Simulation summary

[r²SCAN] Fe13Co3 (space group P4/mmm), (001) surface: surface energy = 2.64 J/m2
[r²SCAN] ScHfFe4 (space group P63mc), (10-13) surface: surface energy = 2.31 J/m2
[r²SCAN] cubic SrVO3 (space group Pm-3m), (210) surface: surface energy = 1.16 J/m2
[r²SCAN] Ti7N8 (space group Fmm2), (010)-oriented surface: surface energy = 1.36 J/m2
[r²SCAN] Tl2Zn3S4 (space group Ibam), (001)-oriented surface (remark: may be polar): surface energy = 0.71 J/m2
[r²SCAN] SrYScHf2N5 (space group P6_3mc), (0001)-oriented surface: surface energy = 1.24 J/m2
[r²SCAN] FeCo3Al4 (space group Im-3m), (110)-oriented surface, non-spin-polarized: surface energy = 2.66 J/m2
[r²SCAN+rVV10] MgHgSe2 (space group Pmn21), (010) surface: surface energy = 0.32 J/m2
[r²SCAN+U] Al2WO6 (space group P42/mnm), (110) surface: surface energy = 1.02 J/m2
[r²SCAN] WB (space group Pnma), (211) surface: surface energy = 2.61 J/m2
[r²SCAN] Na3BaMo4O12 (space group Im-3), (100)-oriented surface: surface energy = 1.08 J/m2
[GGA-PBEsol] Lu3Y3MoAs2 (space group P-62m), (11-20)-oriented surface: surface energy = 1.08 J/m2